La on Al's site in α-AlF3 [R-3c] (in the growth that favours it most, with chemical potentials relative to the elements of -2.52 eV for La and 0 eV for Al) was studied in r2SCAN with HSE06 band edges + a polaron self-interaction correction (remark: not converged with the cell's size; not checked against measurements), where its formation energy in the +1 charge state with the Fermi level at the valence band maximum equals 0.88 eV.